According to HISS, rhombohedral PdZnF₆(112̄0) in R3̄ (12.5-Å-thick slab) has a CBM depth below vacuum of 7.63 eV. According to optB86b-vdW, monoclinic TaPt₂SSe₅ in Cm has an electronic density of states near the Fermi level (within about 0.2 eV) of 0.442 states/eV per atom. At the SG4 level, the neutral point defect V_Zr in tetragonal ZrAuGe₂ in P4/mmm (32-atom supercell, referenced to the pure elements) (remark: doubtful: it includes the strain energy of another functional's geometry) shows a defect formation energy of 2.78 eV. At the r2SCAN level, Sr8BiSb2AsBr4 in Pm shows a CBM effective mass of 0.28 m0. At the r2SCAN+SOC level, Zr5NbC5 in C2/m shows a calculated energy gap of 0.00 eV. At the PBEsol level, the point defect Sn_In in tetragonal indium orthophosphate in I4₁/amd (substitution level 1/6) shows a calculated largest energy gap near the Fermi level of 1.844 eV and a calculated E_gap (HOMO-LUMO) of 0.000 eV. When undoped InPO4 (orthorhombic, Cmcm) is measured, the band gap is 4.5 eV. At the HSE06 level, the (010) surface of Au3Sb2 in Ibam (11.3 Å film) (remark: doubtful: it includes the strain energy of another functional's geometry) shows a surface formation energy of 0.37 J/m^2. According to PBEsol, Mg substituting for Ge in Mn2CoGe in F-43m (1 in 8) (remark: doubtful) has a substitution energy E_sub of 1.26 eV. At the HSE06 level, Co3Cu in P4/mmm shows an electronic density of states near the Fermi level (within about 0.2 eV) of 0.379 states/eV per atom, a spin polarization P close to the Fermi level of -51.79 % and a largest on-site spin moment of 1.985 μ_B. According to PBEsol, tetragonal TaW₂Mo₄(110) in I4mm (6.7-Å-thick slab) has an electron work function of 4.78 eV. At the PBEsol level, the neutral point defect Zn_Mg in cubic ordered Mg₀.₅Zn₀.₅La in Fm3̄m (32-atom supercell) shows an electronic density of states near the Fermi level (within about 0.4 eV) of 0.943 states/eV per atom. According to PBEsol, the neutral point defect Cᵢ in rhombohedral Ca₃Cu₄ in R3̄ (supercell of 28 atoms, under copper-rich conditions) has a defect formation energy of 1.22 eV. According to r2SCAN, tetragonal VCr₂(001) in I4/mmm (4.3-Å-thick slab) (remark: doubtful) has a surface formation energy of 2.56 J/m^2. At the LDA level, orthorhombic Pd₃Sb₂(010) in Ibam (10.9-Å-thick slab) (remark: doubtful: it includes the strain energy of another functional's geometry) shows a surface formation energy of 0.87 J/m^2. At the PET-OMAD-S (machine-learned potential) level, Nb2W6Mo3 in C2/m shows an atomic volume of 15.9 Å³ per atom. According to HSE06, tetragonal Cu₇GaSi₂ in I4/mmm has a calculated energy gap of 0.00 eV. According to r2SCAN, monoclinic ordered In₀.₅GaAl₀.₅O₃(100) in C2/c (9.3-Å-thick slab) has an ionization potential (IP) of 7.47 eV. At the HSE06 level, tetragonal Sc₃SiN(100) in P4/mbm (12.1-Å-thick slab) (remark: doubtful: it includes the strain energy of another functional's geometry) shows a surface formation energy of 1.38 J/m^2. At the TPSS level, monoclinic Pb₃SSe₂(010) in P2₁/m (4.3-Å-thick slab) shows a CBM depth below vacuum of 3.02 eV. According to PBEsol+DMFT, tetragonal Zr₃Ni₄Bi₂Sb₂ in I4̄2m has a maximum dynamically screened moment of a d shell in the paramagnetic state of 0.000 μ_B and a max. instantaneous d moment of 0.976 μ_B. At the rev-vdW-DF2 level, tetragonal TiAgAl₂ in P4mm shows an electronic density of states near the Fermi level (within about 0.2 eV) of 0.530 states/eV per atom and a ⟨vF⟩ of 3.862 10⁵ m/s. According to MACE-MPA-0 (machine-learned potential), monoclinic WNbV₂C₃ in Cm has an atomic volume of 11.0 Å³ per atom. According to r2SCANh, the point defect Hg_Al in orthorhombic Al₂BiSbO₈ in Cmmm (substitution level 1/4) has a calculated largest energy gap near the Fermi level of 1.185 eV and a calculated E_gap (HOMO-LUMO) of 0.000 eV. At the PET-MAD-S 1.6 (machine-learned potential) level, monoclinic B₅P₂AsSb₂(100) in C2 (3.8-Å-thick slab) shows a surface formation energy of 1.63 J/m^2. According to HISS, orthorhombic MgPdCuO₄ in Imma has a calculated largest energy gap near the Fermi level of 2.558 eV, a calculated E_gap (HOMO-LUMO) of 2.558 eV and a largest on-site spin moment of 0.783 μ_B. At the Stillinger-Weber (force field) level, Cd5S2Te3 in Imm2 shows an atomic volume of 30.0 Å³ per atom. According to PBEsol, the (010) surface of Bi2SSe2 in Pnma (8.1 Å film) has a calculated energy gap of 1.31 eV. At the PBEsol+DMFT level, tetragonal Sr₂NiPt₃SiGe₃ in P4̄m2 shows a maximum dynamically screened moment of a d shell in the paramagnetic state of 0.129 μ_B, a max. instantaneous d moment of 1.002 μ_B and a m*/m_band of 1.112. At the r2SCAN level, monoclinic Ni₄CuSn(110) in C2/m (13.0-Å-thick slab) shows a mean NN distance of 2.447 Å, a z_max − z_min of the slab's atomic positions of 11.57 Å and a minimum interatomic distance of 2.362 Å. At the evGW0@r2SCAN level, Pb2SO5 in C2/m shows a calculated energy gap of 4.80 eV. According to PBEsol, Au substituting for Pd in Hf2PdAg3 in P4mm (1 in 4) has an electronic density of states near the Fermi level (within about 0.4 eV) of 0.406 states/eV per atom. At the r2SCAN+rVV10 level, the point defect Ag_Pt in hexagonal LaPtPdIn in P6̄m2 (substitution level 1/8) shows an electronic density of states near the Fermi level (within about 0.4 eV) of 0.479 states/eV per atom.